Calculated properties

When an unsupported 8-cation-layer (100) slab cleaved from ferroelectric o-ZrO2 (Pca21) (c-axis polarization, 2 H2O added to each side of the slab, in-plane cell area 26 Å²) is calculated with r2SCAN on r2SCAN+rVV10 geometries (remark: not checked against measurements), the energy with respect to the bulk monoclinic (P21/c) phase and isolated H2O at 0 K is 23.3 meV per cation and the energy of the parent bulk crystal relative to the bulk monoclinic (P21/c) phase is 50.0 meV per cation.
When a free-standing (100) film of 6 cation layers cut from polar orthorhombic (Pca21) HfO2 (polar axis c, with 2 H2O taken up on each face per 25 Å² cell) is calculated with LDA on r2SCAN+rVV10 geometries (remark: not checked against measurements), the energy with respect to the bulk monoclinic (P21/c) phase and isolated H2O at 0 K is -78.1 meV per cation and the energy of the parent bulk crystal relative to the bulk monoclinic (P21/c) phase is 48.6 meV per cation.